r²SCAN predicts that SrBaO4 (C2) (on the lattice of SrCaO4) has a mean distance from the Ba site to its 8 nearest neighbours of 2.633 Å.